Calculated properties

When CH2NH2 adsorbed on Co/Si-terminated CoSi2(110) is calculated with r²SCAN+rVV10//rev-vdW-DF2 (remark: the same calculation in rev-vdW-DF2 missed its lab check), the ΔE_form with CH4, NH3 and H2 gases as the energy reference is 0.15 eV.
When oxygen vacancy near the interface of (0001)-oriented GaN with Al2O3 (2.9 Å deep in a-Al2O3 on N-face GaN (000-1), interface 2, 3 Al neighbours, Fermi level at the GaN valence-band maximum, chemical potential from the O2 molecule) is calculated with HISS (remark: one site in one model; not checked against measurements), the E^f (q = +1) is 4.46 eV and the E^f (q = 0) is 6.20 eV.
We ran RPBE//rev-vdW-DF2 on adsorbed cyclic C(CH2CH3)CH2CH2CHCH on the IrAl(110) surface exposing both Al and Ir (remark: the same calculation in rev-vdW-DF2 missed its lab check) and found that its formation energy w.r.t. CH4(g) + H2(g) is 7.46 eV.
We ran rev-vdW-DF2 on CHCHC on the (321) surface of molybdenum (remark: this method missed its lab check) and found that its formation energy w.r.t. CH4(g) + H2(g) is 1.87 eV.